Simulation summary

## Si: silicon with 2 C and 1 Ni added, and 1 Si removed, structure b342d0
r2SCAN meta-GGA results
energy relative to the starting structure: -2.26 eV